Simulation summary

| Crystal | Symmetry | Functional | Result |
|---|---|---|---|
| Cm2CCl2 | P-3m1 | r2SCAN+rVV10 | shortest Cm–C bond length 2.59 Å; shortest Cm–Cl bond length 2.82 Å |
| C9H6N2OS2 | P-1 | r2SCAN+rVV10 | H–N nearest-neighbor distance 1.03 Å; C–H nearest-neighbor distance 1.08 Å; C–O nearest-neighbor distance 1.22 Å; C–N nearest-neighbor distance 1.33 Å; C–C nearest-neighbor distance 1.35 Å; C–S nearest-neighbor distance 1.65 Å |
| La2SiAs | Cmcm | r2SCAN+rVV10 | Si–Si nearest-neighbor distance 2.58 Å; La–As nearest-neighbor distance 2.96 Å |
| C12H14O2 | P-1 | r2SCAN+rVV10 | C–H nearest-neighbor distance 1.08 Å; C–O nearest-neighbor distance 1.23 Å; C–C nearest-neighbor distance 1.35 Å |
| Na3Sr3BiSb2 | P-62m | r2SCAN+rVV10 | Na–Bi nearest-neighbor distance 3.16 Å; Na–Sb nearest-neighbor distance 3.18 Å; Sr–Sb nearest-neighbor distance 3.47 Å |
| MgHfZn3 | Cmcm | DFT (r2SCAN) | Zn–Zn nearest-neighbor distance 2.45 Å; Mg–Zn nearest-neighbor distance 2.83 Å; Hf–Zn nearest-neighbor distance 2.88 Å |
| Ba6EuCl2F12 | P-6 | DFT (r2SCAN) | Eu–F nearest-neighbor distance 2.40 Å; Ba–F nearest-neighbor distance 2.59 Å; Ba–Cl nearest-neighbor distance 3.31 Å |
| La2PdPt4Sb3 | P-4m2 | DFT (r2SCAN) | Pt–Sb nearest-neighbor distance 2.55 Å; Pd–Pt nearest-neighbor distance 2.66 Å; La–Pt nearest-neighbor distance 3.45 Å |
| Rh5Zn4Ga | P4/mmm | DFT (r2SCAN) | Rh–Ga nearest-neighbor distance 2.57 Å; Rh–Zn nearest-neighbor distance 2.57 Å |
| Ni4GaGe | Pmc21 | DFT (r2SCAN) | Ni–Ge nearest-neighbor distance 2.34 Å; Ni–Ga nearest-neighbor distance 2.39 Å |
| Ni3Pt2Zn4 | C2/m | DFT (r2SCAN) | Ni–Ni nearest-neighbor distance 2.51 Å; Ni–Zn nearest-neighbor distance 2.52 Å; Ni–Pt nearest-neighbor distance 2.59 Å |
| Cs6SrI8 | R-3 | r2SCAN+rVV10 | Sr–I nearest-neighbor distance 3.28 Å; Cs–I nearest-neighbor distance 3.81 Å |
| Mg2RhPt | P4/mmm | DFT (r2SCAN) | Mg–Pt nearest-neighbor distance 2.69 Å; Mg–Rh nearest-neighbor distance 2.69 Å |
| CoPSe | Pmn21 | DFT (r2SCAN) | Co–P nearest-neighbor distance 2.24 Å; P–Se nearest-neighbor distance 2.34 Å |
| Rb4InGe3Br12 | Im-3m | r2SCAN+rVV10 | Ge–Br nearest-neighbor distance 2.71 Å; In–Br nearest-neighbor distance 2.78 Å; Rb–Br nearest-neighbor distance 3.88 Å |
| CsAcVS4 | P21/m | r2SCAN+rVV10 | V–S nearest-neighbor distance 2.18 Å; Ac–S nearest-neighbor distance 3.01 Å; Cs–S nearest-neighbor distance 3.57 Å |
| Ba5As9 | Fdd2 | r2SCAN+rVV10 | As–As nearest-neighbor distance 2.41 Å; Ba–As nearest-neighbor distance 3.21 Å |
| O | P42/mnm | r2SCAN+rVV10 | O–O nearest-neighbor distance 1.20 Å |
| Ta4GeC2S | P-6m2 | DFT (r2SCAN) | Ta–C nearest-neighbor distance 2.20 Å; Ta–S nearest-neighbor distance 2.60 Å; Ta–Ge nearest-neighbor distance 2.70 Å |
| Sr2TiTaO6 | P4/mmm | r2SCAN+U | Ta–O nearest-neighbor distance 1.97 Å; Ti–O nearest-neighbor distance 1.99 Å; Sr–O nearest-neighbor distance 2.71 Å |
| CaNbGe | P4/nmm | DFT (r2SCAN) | Nb–Ge nearest-neighbor distance 2.77 Å; Ca–Ge nearest-neighbor distance 3.01 Å |
| ZrRuB4 | Cmmm | DFT (r2SCAN) | B–B nearest-neighbor distance 1.69 Å; Ru–B nearest-neighbor distance 2.21 Å; Zr–B nearest-neighbor distance 2.55 Å |
| Rb3CeV2O8 | P-3m1 | r2SCAN+U | V–O nearest-neighbor distance 1.65 Å; Ce–O nearest-neighbor distance 2.37 Å; Rb–O nearest-neighbor distance 2.71 Å |
| Ca3Al3P | P21/m | DFT (r2SCAN) | Al–Al nearest-neighbor distance 2.70 Å; Ca–P nearest-neighbor distance 2.91 Å |
| C4H10N4O2 | C2/c | r2SCAN+rVV10 | C–H nearest-neighbor distance 1.09 Å; O–N nearest-neighbor distance 1.24 Å; N–N nearest-neighbor distance 1.31 Å |
| KNaYF5 | C2/c | DFT (r2SCAN) | Y–F nearest-neighbor distance 2.15 Å; Na–F nearest-neighbor distance 2.16 Å; K–F nearest-neighbor distance 2.69 Å |
| Mg2VO2(BO3) | Pbam | r2SCAN+U | B–O nearest-neighbor distance 1.38 Å; V–O nearest-neighbor distance 1.96 Å; Mg–O nearest-neighbor distance 1.97 Å |
| Mg3Zr2In3 | Pmmm | DFT (r2SCAN) | Mg–In nearest-neighbor distance 3.05 Å; Zr–In nearest-neighbor distance 3.07 Å; Mg–Mg nearest-neighbor distance 3.09 Å |
| ScZrAu6 | Pmm2 | DFT (r2SCAN) | Au–Au nearest-neighbor distance 2.87 Å; Sc–Au nearest-neighbor distance 2.88 Å; Zr–Au nearest-neighbor distance 2.88 Å |
| SrPd7Sn2P2 | C2/m | DFT (r2SCAN) | Pd–P nearest-neighbor distance 2.27 Å; Pd–Sn nearest-neighbor distance 2.62 Å; Sr–Pd nearest-neighbor distance 3.08 Å |
| CF4 | C2/c | r2SCAN+rVV10 | C–F nearest-neighbor distance 1.32 Å |
| Na3P4 | R-3c | DFT (r2SCAN) | P–P nearest-neighbor distance 2.19 Å; Na–P nearest-neighbor distance 2.88 Å |